C on O's site next to Mg on Hf's site in monoclinic HfO2 (P21/c) (charge 0, spin 1, on the O site with 3 Hf at a mean 2.08 Å, about C1 symmetry, nucleus: Mg with 6 O at 1.99 to 2.31 Å and 1 C at 2.36 Å, part of the defect, 2.36 Å from the atom with the most spin) was studied in HSE06 (remark: the ground state is unsure), where its ∫(ρ↑ − ρ↓) dV over the atom's Voronoi cell equals 0.025 electrons, its l = 0 projected spin population in the atom's PAW sphere equals -0.001 electrons, its p-projected spin magnetization within the atom's PAW sphere equals 0.002 electrons and its integrated d spin density inside the atomic PAW sphere equals 0.003 electrons.

Within HSE06, a complex of Al on the Sn site and Zn on the Sn site (Al(Sn)–Zn(Sn)) in rutile tin dioxide (P4₂/mnm) (charge -2, spin 1/2, about Cs symmetry, nucleus: Sn with 6 O at 2.02 to 2.09 Å, 4.8 Å from the atom with the most spin) is found to have a ∫(ρ↑ − ρ↓) dV over the atom's Voronoi cell of -0.001 electrons.

Within DD-PBE0 on HSE06 geometries, the Fe interstitial (Feᵢ) in gallium arsenide (charge +1, spin 3/2, about C3v symmetry, nucleus: Ga with 4 As at 2.39 to 2.50 Å and 1 Fe at 2.62 Å, 2.62 Å from the atom with the most spin) is found to have a ∫(ρ↑ − ρ↓) dV over the atom's Voronoi cell of 0.002 electrons.

Within r2SCAN on HSE06 geometries, a complex of Hf on the Si site and N on the O site (Hf(Si)–N(O)) in low quartz (silica) (charge +1, spin 1, about C1 symmetry, nucleus: Si with 3 O at 1.59 to 1.60 Å and 1 N at 1.81 Å, 1.81 Å from the atom with the most spin) is found to have a ∫(ρ↑ − ρ↓) dV over the atom's Voronoi cell of 0.003 electrons.

Y on the La site (Y(La)) in hexagonal lanthanum oxide (P-3m1) (charge +1, spin 1/2, about C1 symmetry, nucleus: La with 7 O at 2.33 to 2.80 Å, 2.8 Å from the atom with the most spin) was studied in r2SCAN on HSE06 geometries, where its ∫(ρ↑ − ρ↓) dV over the atom's Voronoi cell equals -0.006 electrons.

A complex of a substitutional Sn dopant and the H interstitial (Sn(Ge)–Hᵢ) in germanium (at the measured lattice, charge 0, spin 1/2, about C3v symmetry, nucleus: Ge with 4 Ge at 2.45 Å, 4.11 Å from the atom with the most spin, mean of 3 alike) was studied in HSE06 (remark: this charge is never the stable one; sensitive to the k-mesh), where its ∫(ρ↑ − ρ↓) dV over the atom's Voronoi cell equals 0.021 electrons, its l = 0 projected spin population in the atom's PAW sphere equals 0.003 electrons, its p-projected spin magnetization within the atom's PAW sphere equals 0.010 electrons and its integrated d spin density inside the atomic PAW sphere equals 0.001 electrons.

Cl on O's site next to a vacancy of O in monoclinic ZrO2 (P21/c) (charge +2, spin 1/2, on the O site with 3 Zr at a mean 2.09 Å and the O site with 3 Zr at a mean 2.09 Å, about C1 symmetry, nucleus: Zr with 6 O at 2.03 to 2.29 Å and 1 Cl at 2.55 Å, 6.07 Å from the atom with the most spin) was studied in r2SCAN on HSE06 geometries, where its ∫(ρ↑ − ρ↓) dV over the atom's Voronoi cell equals 0.016 electrons.

Within r2SCAN on HSE06 geometries, a Ga-on-P antisite defect (Ga(P)) in gallium phosphide (charge +1, spin 3/2, about Td symmetry, nucleus: P with 4 Ga at 2.34 to 2.37 Å, 3.88 Å from the atom with the most spin, mean of 12 alike) (remark: the ground state is unsure) is found to have a ∫(ρ↑ − ρ↓) dV over the atom's Voronoi cell of 0.061 electrons.

Within HSE06, C on N's site next to Si on B's site in BN (F-43m) (charge +1, spin 1/2, about C3v symmetry, nucleus: Si with 3 N at 1.69 Å and 1 C at 1.74 Å, part of the defect, 1.74 Å from the atom with the most spin) (remark: probably depends on the cell's size) is found to have a ∫(ρ↑ − ρ↓) dV over the atom's Voronoi cell of 0.062 electrons, a l = 0 projected spin population in the atom's PAW sphere of 0.009 electrons, a p-projected spin magnetization within the atom's PAW sphere of 0.049 electrons and an integrated d spin density inside the atomic PAW sphere of 0.016 electrons.

Within r2SCAN on HSE06 geometries, a complex of Al on the Si site and Be on the Si site (Al(Si)–Be(Si)) in 4H-silicon carbide (4H polytype, charge -1, spin 1, on the hexagonal site of Si and the hexagonal site of Si, about C1 symmetry, nucleus: Si with 4 C at 1.86 to 1.90 Å, 1.86 Å from the atom with the most spin) (remark: the ground state is unsure) is found to have a ∫(ρ↑ − ρ↓) dV over the atom's Voronoi cell of 0.004 electrons.

Within PBEsol on HSE06 geometries, a complex of Al on the Zr site and the H interstitial (Al(Zr)–Hᵢ) in HZO (Pc) (polar orthorhombic phase, Hf and Zr in alternate (001) planes, charge -1, spin 1/2, about C1 symmetry, nucleus: Hf with 7 O at 2.06 to 2.24 Å, 3.45 Å from the atom with the most spin) (remark: this charge is never the stable one) is found to have a ∫(ρ↑ − ρ↓) dV over the atom's Voronoi cell of 0.021 electrons.

A complex of B on the Si site and P on the Si site (B(Si)–P(Si)) in hafnium silicate (I4₁/amd) (charge -1, spin 1/2, about C1 symmetry, nucleus: Si with 4 O at 1.62 to 1.63 Å, 5.49 Å from the atom with the most spin) was studied in DD-PBE0 on HSE06 geometries (remark: this charge is never the stable one), where its ∫(ρ↑ − ρ↓) dV over the atom's Voronoi cell equals 0.001 electrons.

A complex of La on the Al site and Zr on the Al site (La(Al)–Zr(Al)) in sapphire (alumina) (charge -1, spin 1, about C1 symmetry, nucleus: Zr with 6 O at 2.08 to 2.24 Å, part of the defect and with the most spin) was studied in DD-PBE0 on HSE06 geometries, where its ∫(ρ↑ − ρ↓) dV over the atom's Voronoi cell equals 1.127 electrons.

Within PBEsol on HSE06 geometries, a complex of Hf on the Si site and a Si-on-N antisite defect (Hf(Si)–Si(N)) in β-silicon nitride (charge -2, spin 1/2, on the N site with 3 Si at a mean 1.74 Å, about C1 symmetry, nucleus: Si with 3 N at 1.75 to 1.87 Å and 1 Si at 2.46 Å, 2.46 Å from the atom with the most spin) is found to have a ∫(ρ↑ − ρ↓) dV over the atom's Voronoi cell of 0.017 electrons.

Si on C's site next to a vacancy of C in C (Fd-3m) (charge -1, spin 1/2, about C2h symmetry, nucleus: Si with 6 C at 1.95 to 1.98 Å, part of the defect, 1.98 Å from the atom with the most spin) was studied in DD-PBE0 on HSE06 geometries, where its ∫(ρ↑ − ρ↓) dV over the atom's Voronoi cell equals 0.021 electrons.

Within DD-PBE0 on HSE06 geometries, Se on Si's site in zinc-blende SiGe (F-43m) (an ordered alloy, charge +1, spin 1/2, about Td symmetry, nucleus: Si with 4 Ge at 2.40 Å, 5.92 Å from the atom with the most spin, mean of 12 alike) is found to have a ∫(ρ↑ − ρ↓) dV over the atom's Voronoi cell of 0.008 electrons.

Within PBEsol on HSE06 geometries, Au on Si's site next to Ge on Si's site in diamond cubic Si (Fd-3m) (charge 0, spin 3/2, about C3v symmetry, nucleus: Si with 4 Si at 2.34 to 2.36 Å, 3.87 Å from the atom with the most spin, mean of 6 alike) (remark: the ground state is unsure) is found to have a ∫(ρ↑ − ρ↓) dV over the atom's Voronoi cell of 0.042 electrons.

A complex of Hf on the Ga site and a vacant Ga site (Hf(Ga)–Va(Ga)) in beta-gallium oxide (charge 0, spin 1, on the Ga site with 4 O at a mean 1.84 Å and the Ga site with 4 O at a mean 1.84 Å, about C2h symmetry, nucleus: Hf with 6 O at 2.06 Å, part of the defect, 3.68 Å from the atom with the most spin) was studied in r2SCAN on HSE06 geometries, where its ∫(ρ↑ − ρ↓) dV over the atom's Voronoi cell equals -0.001 electrons.

Os on Ga's site in wurtzite GaN (P63mc) (charge +3, spin 1, about C3v symmetry, nucleus: Ga with 4 N at 1.94 to 1.96 Å, 4.55 Å from the atom with the most spin, mean of 3 alike) was studied in HSE06, where its ∫(ρ↑ − ρ↓) dV over the atom's Voronoi cell equals 0.001 electrons.

Cu on the Y site (Cu(Y)) in cubic yttrium oxide (Ia-3) (charge +1, spin 1/2, on the Y site with 6 O at a mean 2.28 Å, about C1 symmetry, nucleus: Y with 6 O at 2.21 to 2.37 Å, 2.37 Å from the atom with the most spin) was studied in r2SCAN on HSE06 geometries, where its ∫(ρ↑ − ρ↓) dV over the atom's Voronoi cell equals -0.005 electrons.

A complex of Al on the Si site and an O-on-N antisite defect (Al(Si)–O(N)) in disilicon dinitride oxide (Cmc2₁) (charge +1, spin 1/2, about C1 symmetry, nucleus: Si with 1 O at 1.61 Å and 3 N at 1.70 to 1.78 Å, 1.78 Å from the atom with the most spin) was studied in HSE06, where its ∫(ρ↑ − ρ↓) dV over the atom's Voronoi cell equals -0.004 electrons, its l = 0 projected spin population in the atom's PAW sphere equals -0.003 electrons, its p-projected spin magnetization within the atom's PAW sphere equals -0.008 electrons and its integrated d spin density inside the atomic PAW sphere equals 0.002 electrons.

A complex of Y on the Ti site and the H interstitial (Y(Ti)–Hᵢ) in anatase (titanium dioxide) (charge +1, spin 1/2, about Cs symmetry, nucleus: Y with 6 O at 2.14 to 2.34 Å, part of the defect, 2.34 Å from the atom with the most spin) was studied in DD-PBE0 on HSE06 geometries (remark: a lower, rearranged state exists), where its ∫(ρ↑ − ρ↓) dV over the atom's Voronoi cell equals -0.001 electrons.

Ga on the P site (Ga(P)) in indium phosphide (charge -1, spin 1/2, about C1 symmetry, nucleus: P with 4 In at 2.55 to 2.62 Å, 4.09 Å from the atom with the most spin) was studied in HSE06, where its ∫(ρ↑ − ρ↓) dV over the atom's Voronoi cell equals 0.051 electrons, its l = 0 projected spin population in the atom's PAW sphere equals 0.004 electrons and its p-projected spin magnetization within the atom's PAW sphere equals 0.027 electrons.